1. YTiFe2Co2 [Imm2, #44]: MACE-MPA-0 (machine-learned potential) G_H 38.89 GPa, Young's modulus E in the Hill approximation 105.7 GPa
2. ordered Ge0.25Si0.75 [C2, #5], biaxial ε_∥ = -3%, (001) plane: GGA-PBEsol cell parameter a 7.531 Å, b-axis length 6.522 Å, unit-cell edge length c 7.835 Å, volumetric mass density 3.092 g/cc, mean NN distance 2.331 Å, smallest first-neighbour distance of germanium 2.353 Å
3. GeHf5N8 [I-4], -2.25% biaxial strain in the (001) plane: GGA-PBE ε_⊥ (normal to the (001) plane) 4.512 %
4. zirconium germanate [Cmmm, #65], uniaxial strain ε = +1% along [100]: HSE06@PBE calculated min. direct gap 3.193 eV